Compound; Space group; System; Method; Remark; Result; experiment
BaCa2As2; Cmc21, orthorhombic; (100) surface, 9.3 Å thick film; DFT-PBEsol; -; ionisation energy 3.10 eV; -
hexagonal lanthanum oxide; -; (11-20) surface, 3.9 Å thick film; DFT-PBEsol; -; surface energy σ 0.92 J/m^2; -
Mg2SSe; R3m, rhombohedral; (11-20) surface, 18.2 Å thick film; HSE06@PBE; -; theoretical bandgap 3.90 eV; -
Sc3Al2N5; C2/m, monoclinic; neutral Al on the Sc site (site 1 of 2), vs. pure elements, 30 atoms/cell; DFT-PBE; doubtful: it includes the strain energy of another functional's geometry; E_f 1.48 eV; -
cubic silver oxide; -; (111) surface, 8.1 Å thick film; PET-OMat-S (machine-learned potential); -; surface energy σ 0.47 J/m^2; -
Ge3Si3N8; C2, monoclinic; O atom occupying a N lattice site (site 2 of 4), substituted fraction x = 1/16; MACE-MPA-0+D3(BJ) (machine-learned potential); -; substitution energy -1.83 eV; -
Ta3SeS3; Cm, monoclinic; -; DFT-PBE; -; N(E) within ~0.4 eV of EF 0.443 states/eV per atom; -
vanadium(III) chloride; R-3, rhombohedral; -; PBE+D3(BJ); -; "N(E) within ~0.2 eV of EF 0.946 states/eV per atom; electron spin polarization in an energy window around EF 100 %; max. atomic spin moment ms 1.851 μB"; -
LuYCo4; F-43m, cubic; -; DFT-PBE; -; a-axis lattice constant 7.114 angstrom; -
Si5C3; P-43m, cubic; neutral C on the Si site (next to 4 Si), supercell of 32 atoms; DFT-r2SCAN; -; "mean outward NN displacement Δr around the defect -0.250 angstrom; maximum host-atom displacement 0.250 angstrom"; -
Hf6In5; P63/mmc, hexagonal; -; DFT-PBE; -; "calculated density 10.91 g/cm3; mean nearest-neighbour (NN) spacing 3.011 angstrom; a-axis lattice constant 9.808 angstrom; c-axis length 6.012 angstrom; average distance from Hf to its 11 nearest neighbors 3.134 angstrom"; -
GeSiN2O; Cm, monoclinic; -; DFT (LDA); -; theoretical bandgap 3.65 eV; -
K4HfCS6; Imm2, orthorhombic; -; HSE06@PBE; -; theoretical bandgap 2.98 eV; -
indium monotelluride; P63/mmc, hexagonal; neutral missing Te atom, Te-rich limit, 32-atom supercell; PBE+D3(BJ); -; E_f 2.13 eV; -
Hg2ZnTe3; Imm2; -; DFT-r2SCAN; -; atomic volume 33.0 Å^3/atom; -
Ga2AlPAs2; P3m1, trigonal; (11-20) surface, 10.0 Å thick film; SevenNet-l3i5 (machine-learned potential); -; surface energy σ 0.63 J/m^2; -
potassium hexafluorotitanate; P-3m1, trigonal; (10-10) surface, 19.8 Å thick film; r²SCAN+D3(BJ)-ATM; -; ionisation energy 7.84 eV; -
germanium carbide; R-3m, rhombohedral; (11-20) surface, 9.8 Å thick film; HSEsol; -; E_vac − EF 4.60 eV; -
AlBN2; P-4m2, tetragonal; neutral missing Al atom, vs. pure elements, 64 atoms/cell; WC; doubtful: it includes the strain energy of another functional's geometry; E_f 7.03 eV; -
Ga2AlPSb2; P3m1, trigonal; neutral missing Sb atom (next to 3 Al and 1 Ga), vs. pure elements, 24 atoms/cell; TPSS; doubtful: it includes the strain energy of another functional's geometry; E_f 2.60 eV; -
aluminum nitride; Fm-3m, cubic; -; DFT-HSE06; -; theoretical bandgap 6.07 eV; AlN (2H, P63mc): band gap 6.2 eV (direct)
Ag2GaSn; P-6m2, hexagonal; (11-20) surface, 6.5 Å thick film; DFT-r2SCAN; doubtful; N(E) within ~0.2 eV of EF 0.328 states/eV per atom; -
In2GaAlO6; Cm, monoclinic; -; SevenNet-0 (machine-learned potential); -; atomic volume 11.7 Å^3/atom; -
ZrTiSi2; Pmc21, orthorhombic; (010) surface, 10.4 Å thick film; DFT-PBE; -; "mean nearest-neighbour (NN) spacing 2.527 angstrom; height difference between the highest and lowest nuclei in the film 9.336 angstrom; separation of the closest pair of atoms 2.391 angstrom"; -
copper indium telluride; P3m1, trigonal; -; PET-MAD-S 1.6 (machine-learned potential); -; lowest Γ-point phonon frequency excluding acoustic modes (imaginary reported as negative) 31.46 1/cm; -
w-boron nitride; -; (10-10) surface, 8.8 Å thick film; PW91; -; electron affinity (EA) 2.63 eV; BN (cubic, F-43m): electron affinity -0.3 eV
zirconium digermanide; P21/m, monoclinic; -; DFT-r2SCAN; -; N(E) within ~0.4 eV of EF 0.246 states/eV per atom; -
SrCuSb; P63/mmc; Ge substituting for Sb, 1 in 8; revPBE+D3(BJ); doubtful: it includes the strain energy of another functional's geometry; substitution energy 0.72 eV; -
Li6SbAs; R-3m; (10-10) surface, 6.5 Å film; HSE06@PBE; -; electron affinity (EA) 2.60 eV; -
PtSeTe; Cm; -; DFT-PBEsol; -; atomic volume 22.2 Å^3/atom; -
sapphire (alumina); -; (10-11) surface, 9.9 Å thick film; DFT-PBEsol; -; electron affinity (EA) 3.56 eV; Al2O3 (amorphous): electron affinity 3 eV
orthorhombic nickel germanide; -; (001) surface, 11.7 Å thick film; PET-OMat-S (machine-learned potential); -; surface energy σ 1.24 J/m^2; -